DFT results

α-cristobalite SiO$_{2}$(101) surface with 4.9 single silanol groups per nm², band of the O-H stretch of weakly hydrogen-bonded OH bonded to Si (the lower in wavenumber of 2 such; one mode per cell) at the reacting site before the step O-HfBr3* + NH3 → O-HfBr2(NH2)* + HBr (earlier: HfBr4 binds at O-H and loses Br as HBr), 1.6 nm² surface cell
functional: HSE06-D3(BJ)
remark: not checked against measurements
infrared band strength per cell for out-of-plane polarisation: 130 km/mol